polar orthorhombic ZrO$_2$ (space group Pca2₁), (101) thin film under +1% biaxial strain / r²SCAN+rVV10 / density ρ 5.969 g/cm³ / effective polar vibrational mode frequency 297 1/cm
the reaction CH3C(C)CH* → CH3CC* + CH* on Si-terminated Mo3Si(110) / optB88-vdW//rev-vdW-DF2 (remark: not checked against measurements) / reaction energy with each species adsorbed separately 1.07 eV
amorphous In-Ga-Zn oxide (In:Ga:Zn = 5:1:3), O atom (bonded to 2 In and 2 Zn; 2.79 Å from the defect) at an O vacancy (charge 0; the missing O was bonded to 4 In; nearest metals In at 1.8 Å, In at 2.2 Å, In at 2.3 Å, In at 2.5 Å and In at 3.7 Å) / LAK on r²SCAN geometries (remark: such values missed their lab check; a learned potential made the glass) / ¹⁷O quadrupolar coupling constant C_Q -2.88 MHz
La$_3$Pd$_4$Ge$_4$ (Immm), r2SCAN-relaxed structure, a < b < c / HSE06 + Boltzmann transport with a constant mean free path (remark: the same calculation in r2SCAN missed its lab check; so anisotropic that a polycrystal's value can lie far from the mean) / ordinary R$_H$ at 295 K (H ∥ a, low-field limit, negative if electron-like) 3.22 ×10⁻¹⁰ m³/C / ordinary Hall coefficient for B ∥ b and ω$_{cτ}$ ≪ 1 at 295 K (R$_H$ < 0 for electrons) 3.03 ×10⁻¹⁰ m³/C / ordinary Hall coefficient R$_0$ in the low-field limit (T = 295 K, H ∥ c, negative for electrons) -0.472 ×10⁻¹⁰ m³/C / orientationally averaged weak-field ordinary Hall coefficient at 295 K 1.93 ×10⁻¹⁰ m³/C
amorphous mixed oxide of indium, gallium and zinc in the atomic proportions 4:2:3, O atom (bonded to 1 In, 1 Ga and 1 Zn at 1.85 to 2.16 Å), non-defective cell, melt-quench realization 5 / HSE06 on r²SCAN geometries (remark: such values missed their lab check; a learned potential made the glass) / ¹⁷O quadrupolar coupling constant C_Q 4.80 MHz
oxygen vacancy (V_O) close to the interface between amorphous Al$_2$O$_3$ and amorphous InGaZn$_4$O$_7$, within non-crystalline InGaZn$_4$O$_7$, 1.0 Å from interface no. 1 / HISS (remark: one site in one model; shallow levels aren't counted; a lower structure may be missing) / most stable defect charge state with the Fermi energy at the amorphous InGaZn$_4$O$_7$ valence-band edge 2 e / most stable charge state when E$_F$ lies at the CBM of a-InGaZn$_4$O$_7$ 0.00 e
SiH$_2$I_ads → SiH$_2$_ads + I_ads on silicon-terminated TaSi$_2$(10-12) / harmonic transition-state theory on r²SCAN+rVV10//rev-vdW-DF2 (remark: the same calculation in rev-vdW-DF2 missed its lab check on barriers; the surface itself rearranges) / common logarithm of the rate constant of the back reaction in s⁻¹ per site, at 300 °C and unit coverages 3.9
gas-phase reaction TeEt2 + NH3 → TeEt(NH2) + C2H6 / r²SCAN-D4//PBE0-D3(BJ) (remark: not checked against measurements) / ΔH$_{rxn}$ at 298 K 15.7 kJ/mol
OH-covered Cu$_2$O(100) (5.6 bridging OH per nm²), a model for native Cu oxide, reaction O-H* + RuCpEt(CO)2 → O-Ru(C5H5)(CO)2* + C2H6 (RuCpEt(CO)2 = dicarbonyl(cyclopentadienyl)(ethyl)ruthenium), supercell area of 1.43 nm² / r²SCAN+rVV10 / d(Ru–O) of the new bond in the product 2.07 Å
wurtzite GaN (P63mc), Hg on Ga's site, in its lowest form at each charge / DD-r²SCAN (remark: not checked against measurements) / lowest principal value of the force dipole tensor at defect charge q = +1, Fermi level at the top of the valence band (positive when it dilates the crystal) 10.0 eV / median eigenvalue of P$_{ij}$ for q = +1 and E$_F$ = E$_v$ (positive = lattice expansion) 12.1 eV / largest principal value of the elastic dipole tensor in charge state +1 with the Fermi level at the VBM (positive for lattice expansion) 19.7 eV
dissociation of NHBr$_2$ into NBr$_2$ and H in the gas phase / r²SCAN-D4//ωB97X-D3(BJ) (remark: not checked against measurements) / bond dissociation energy (BDE) at 0 K 3.20 eV
gas-phase reaction Y(OMe)3 → Y(OMe)2 + OMe / PBE0-D3(BJ) / Y-O bond distance to the departing ligand in the reactant complex 2.025 Å / overall Wiberg-Mayer bond order between the leaving ligand and the rest of the complex 0.88 / reciprocal of the compliance constant of the bond that breaks 292 N/m / q$_{Bader}$(leaving ligand) in the reactant -0.75 e / vertical electronic dissociation energy (unrelaxed fragments) 454 kJ/mol
NiAl (Pm-3m), interstitial H / PBEsol (remark: not checked against measurements) / formation energy relative to the most stable H site in the extreme Ni-rich limit, where a native defect has zero formation energy 0.00 eV / formation energy relative to the most stable H site in the extreme Al-rich limit, where a native defect has zero formation energy 0.33 eV / relative formation energy of H (most stable site = 0) at chemical potentials midway between the two limits 0.00 eV
the gas-phase dissociative ionization e⁻ + PhOMe → OPh⁺ + CH3 + 2 e⁻, parent molecule: anisole / PBE0-D3(BJ)//ωB97X-D3(BJ) / reaction threshold energy from thermochemistry at 0 K 11.35 eV
hcp Ru (P63/mmc), vanadium (V, which isn't a vacancy) on Ru's site / RPBE (remark: the same calculation in PBEsol missed its lab check) / relaxation volume ΔV$_{rel}$ -0.4 Å³ / rate of change of formation energy with (001) in-plane biaxial tensile strain 16 meV/% / strain coefficient of the formation energy for uniaxial stress along [100], tension positive 6 meV/%
short-circuited Ir/BaTiO$_3$/Ir heterostructure (tetragonal P4mm film, all layers (001)-oriented), 16 cation planes thick, ending in TiO2 below and BaO above, fcc Ir strained to fit the film, abrupt single-domain model, at the top electrode / r²SCAN+rVV10 (remark: this method missed its lab check; carriers spilled into the film in r2SCAN+rVV10, so barriers and fields reflect a pinned band edge, not the interface; includes any change in the interface's bonding) / change in electron barrier height on polarisation reversal (pointing away from the electrode minus towards it) -1.06 eV / electron barrier change ΔΦ$_n$ upon switching, scaled to the thick-film limit (polarization away from the electrode minus toward it) -1.04 eV / effective interfacial screening length -0.134 Å
(-111) facet of monoclinic HfO$_2$ hydroxylated to 2.3 terminal and 2.3 bridging OH sites per nm², band of the antisymmetric Hf-O stretch of O bonded to three Hf (mixed with the bend of OH bonded to two Hf; skeletal bend at Hf bonded to seven O; one mode per cell) at the reacting site after the step O-HfCl3* + H2O → O-HfCl2(OH)* + HCl (earlier: HfCl4 binds at O-H and loses Cl as HCl), simulation cell of 1.3 nm² / PBEsol (remark: not checked against measurements; the product may have lower forms; rough, from few k-points) / integrated IR absorption intensity per cell, summed over both in-plane polarisations 180 km/mol
isolated neutral K–Fe diatomic system, lowest state found, E(AB) − E(A) − E(B) / scalar-relativistic PBE0 (remark: not checked against measurements) / potential energy of interaction with the atoms 0.5 Å apart 950.6 eV / potential energy of interaction with the atoms 0.6 Å apart 529.1 eV / potential energy of interaction with the atoms 0.7 Å apart 288.3 eV / potential energy of interaction with the atoms 0.8 Å apart 166.5 eV / potential energy of interaction with the atoms 0.9 Å apart 102.9 eV / potential energy of interaction with the atoms 1 Å apart 66.64 eV
gaseous BH(OMe)2, name: dimethoxyborane / ωB97M-V without VV10//ωB97X-D3(BJ) (remark: not checked against measurements) / electronic contribution to the mean static polarizability 7.37 Å³
amorphous Al$_2$O$_3$ surface with an OH density of 7.2 nm⁻², reaction Ru(tmm)(CO)3 → Ru(tmm)(CO)2* + CO (Ru(tmm)(CO)3 = tricarbonyl(trimethylenemethane)ruthenium) at a full inhibitor layer of ethanol (bound by EtOH + OH* → C2H5O* + H2O; 5.4 per nm²), less one molecule per cell,, supercell area of 1.11 nm² / optB88-vdW//r²SCAN+rVV10 (remark: not checked against measurements; a product has no bond to the surface, and might desorb; one patch of a glass that a learned potential made; the slab has a lower form) / ΔE$_{rxn}$ (separated reactants → adsorbed products) 1.70 eV / reaction energy from the separated reactants to the separated products 1.71 eV
rutile tin(IV) oxide, Al-for-Sn substitution, charge +1, spin 1, about C1 symmetry, nucleus: Sn with 6 O at 2.06 to 2.11 Å, 3.64 Å from the atom with the most spin, mean of 2 alike / DD-PBE0 on HSE06 geometries (remark: the isotropic part lacks core polarization) / Fermi contact term of the ¹¹⁹Sn hyperfine interaction 12.5 MHz / axial hyperfine parameter b(¹¹⁹Sn) in A∥ = a + 2b 0.30 MHz
oxygen vacancy (V_O) in amorphous indium gallium zinc oxide with In:Ga:Zn = 2:1:2, number of atoms: 161, sample index: 4, Fermi level: CBM, reference: ½O$_2$ / DD-PBE0 (remark: a learned potential made the glass; not checked against measurements) / formation energy at the most stable site in charge state 0 2.19 eV
gas-phase dissociation GaCl(OEt) → Ga(OEt) + Cl / ωB97M-V//ωB97X-D3(BJ) (remark: not checked against measurements) / bond dissociation energy (BDE) at 0 K 2.10 eV
defect complex V_O + 2 H near the heterointerface of an amorphous Al$_2$O$_3$ film on amorphous InGaZnO$_4$, within non-crystalline Al$_2$O$_3$, 1.2 Å from interface no. 1 / HISS (remark: one site in one model; the passivant doesn't stay bonded at the defect; includes a wider rearrangement of the stack; an unsure charge correction; its depth differs with its charge; the same calculation in HSE06 missed its lab check) / trap energy E$_T$ − E$_V$ for the +4/+2 transition, with respect to the a-InGaZnO$_4$ valence band 3.24 eV